Calculated properties

We ran LDA on the (100) surface of Sr2Cu2ZnO2Se2 [I4/mmm] (4.0 Å film) (remark: doubtful: it includes the strain energy of another functional's geometry) and found that its surface formation energy is 1.1 J m⁻². When Sn-site Bi (next to 6 Ag and 6 Sn) in Pd4Ag5Sn3 [P3m1] (1 of 12 replaced) is calculated with r²SCAN, the lattice constant a is 3.129 Å, the unit-cell parameter c is 26.35 Å, the ⟨d_NN⟩ (dopant site, 12-fold coordination) is 3.132 Å and the ΔV_atom/V_atom is 1.062 %. When a (1 0 0)-oriented Cs2PdTe2 surface [Immm] (4.1 Å thick film) is calculated with HSE06, the calculated band gap is 1.2 eV. We ran vdW-DF-C09 on Al-site Mo (site 1 of 3) in Al4CO4 [Cmc21] (1 of 24 replaced) and found that its net μ_spin per cell is 1 μB and its maximum local spin moment is 0.691 μB.